ZrVCu2Ga4 (P4mm) | HSE06 hybrid DFT | theoretical energy gap: 0.00 eV
trigonal IST (P-3m1), (10-10)-oriented surface, 3.7 Å film | HISS (remark: doubtful: this k-mesh is coarse for a metal) | electron work function: 4.54 eV
tetragonal Ba2SnBi2 intermetallic (P4/mbm), point defect H_{i}^{×}, 30-atom cell, from the pure elements | rev-vdW-DF2 (remark: doubtful: it includes the strain energy of another functional's geometry) | defect formation enthalpy ΔH_f: 0.21 eV
trigonal Y2ScAg3S6 (yttrium scandium silver sulfide) (P31m) | rSCAN (remark: doubtful: it includes the strain energy of another functional's geometry) | ΔH_mix relative to YAgS2 (P3m1) and ScAgS2 (P3m1): 7.156 meV atom⁻¹
titanite-type CaGe2O5 (C2/c), point defect B_{Ge} (4-fold site), 1 in 8 | r2SCAN meta-GGA | lattice constant a: 6.473 Å | b lattice parameter: 8.659 Å | unit-cell edge length c: 6.859 Å | avg. dopant–NN distance (4 neighbors): 1.513 Å | volumetric strain based on volume per atom: -3.161 %
orthorhombic KLaTi2O6 (potassium lanthanum titanium oxide) (Imm2), point defect Zr_{La}, 1 in 4 | r2SCAN meta-GGA | lattice constant a: 5.539 Å | b lattice parameter: 7.754 Å | unit-cell edge length c: 5.504 Å | avg. dopant–NN distance (12 neighbors): 2.675 Å | volumetric strain based on volume per atom: -0.705 %
orthorhombic Sr5Ag2In intermetallic (Fmmm), point defect V_{In}^{×}, 32-atom cell, from the pure elements | r²SCAN+SOC (remark: doubtful: it includes the strain energy of another functional's geometry) | defect formation enthalpy ΔH_f: 1.85 eV
hexagonal ZrNb3N4 (zirconium niobium nitride) (P-6m2), point defect B_{N} (next to 6 Nb), 1 in 16 | r2SCAN meta-GGA | DOS near E_F (about ±0.4 eV): 0.323 states/eV per atom
La5PdCu2 (Fmmm), Au substituting for Pd, 1 in 4 | r2SCAN meta-GGA (remark: doubtful: it includes the strain energy of another functional's geometry) | substitution energy: -0.20 eV
tetragonal Ti2NbAl9 intermetallic (I4/mmm), point defect Al_{Nb}^{×}, 48-atom cell, from the pure elements | r2SCAN meta-GGA | defect formation enthalpy ΔH_f: 2.57 eV
monoclinic MgMn2Cl6 (magnesium manganese chloride) (C2/m), point defect V_{Mg}^{×}, 36-atom cell | r²SCAN+rVV10 (remark: not the ground state) | mean outward relaxation of the nearest neighbours around the defect: 0.119 Å | largest host-atom relaxation distance: 0.294 Å
tetragonal Co5CuGa4 intermetallic (P4/mmm) | DFT (PBEsol) | V/N: 11.3 Å³ per atom